Calculated properties

G0W0@r2SCAN gives zinc-blende beryllium selenide in F-43m (start: r²SCAN, carriers: electrons) an electron mass by G0W0, in the lightest direction of 0.35 mₑ, an electron mass by G0W0, in the heaviest direction of 0.35 mₑ, an assured density-of-states mass of the electrons by G0W0 of 0.81 mₑ, a complexity factor of the electrons by G0W0 of 3.6 and an assured complexity factor of the electrons by G0W0 of 3.6.